First-principles data

crystal, space group, functional, electron effective mass m* [m₀]
Na2CdSnS3Se, Cm, DFT (PBEsol), 0.22